Simulation summary

Task: estimate the LAK on r2SCAN geometries result for a Zn atom (bonded to 4 O; 3.22 Å from the defect) at interstitial H (charge -1; as a hydroxyl; nearest metals Ga at 2.5 Å, Ga at 2.7 Å, In at 2.8 Å, Ga at 3.2 Å and Zn at 3.2 Å) in am-InGaZnO4 (remark: such values missed their lab check; a learned potential made the glass; it may ionize in a larger cell; metals trap two of the electrons, and in HSE06 such forms are almost never as stable as charge +1; includes a lasting rearrangement of the glass).
Answer: quadrupole coupling C_Q of ⁶⁷Zn 35.5 MHz